1. Hf3FePd12 (P4/mmm): DFT-r2SCAN cell volume per atom 15.4 Å³/atom
2. Ba2BiMnTe5 (Cmc21): r2SCAN+rVV10 cell volume per atom 35.6 Å³/atom
3. Pd9AgAl2 (P4/mmm): DFT-r2SCAN cell volume per atom 14.8 Å³/atom
4. Zr2Pd4Zn3 (C2/m): DFT-r2SCAN cell volume per atom 15.8 Å³/atom
5. Y3ZnIn2 (P-3m1): DFT-r2SCAN cell volume per atom 25.3 Å³/atom
6. RbYCuBr6 (P1): r2SCAN+rVV10 cell volume per atom 33.9 Å³/atom
7. Ti2AgGa3 (Imm2): DFT-r2SCAN cell volume per atom 15.9 Å³/atom
8. Mg2MnTaO6 (P21/m): r2SCAN+U cell volume per atom 10.4 Å³/atom
9. BaPd4B (Pnma): DFT-r2SCAN cell volume per atom 17.4 Å³/atom
10. K2ZrWN4 (I-4): DFT-r2SCAN cell volume per atom 18.6 Å³/atom
11. C11H16N2O2SiW (P-1): r2SCAN+rVV10 cell volume per atom 10.2 Å³/atom
12. BaY(BO3)2 (C2/c): DFT-r2SCAN cell volume per atom 13.4 Å³/atom